First-principles data

Calculations on Sc2NbC2 (space group R-3m) with r2SCAN yield a real part of the dielectric function at 633 nm of 0.78 and an imaginary part of the dielectric constant at a wavelength of 633 nm of 11. With r2SCAN, we obtain for rhombohedral ZnIn2GeO6 (space group #146) a B0 of 152 GPa.